First-principles data

Crystal, Symmetry, System, Method, Remark, Result
LiYF4, I41/a, "neutral Li-on-Y antisite, 24-atom cell, from the pure elements", r2SCAN-L, doubtful: it includes the strain energy of another functional's geometry, E_f 13.0 eV
Hf-Fe-Sn compound Hf₂Fe₃Sn, P6₃/mmc, -, DFT-PBEsol, -, N(E) within ~0.4 eV of EF 0.673 states/eV per atom; degree of spin polarisation around EF -9.58 %; isotropic shear modulus μ (Hill approximation) 85.41 GPa; E_Hill 220.0 GPa; C11 320.4 GPa; C12 91.07 GPa
ordered Ta₀.₅Nb₀.₅Te₄, P422, -, PET-OMAD-S (machine-learned potential), -, B0 35 GPa
BGaNP, -, 2D sheet, DFT-PBEsol, -, calculated maximum bandgap in the neighbourhood of the Fermi energy 1.339 eV; calculated ε(lowest unoccupied) − ε(highest occupied) 1.339 eV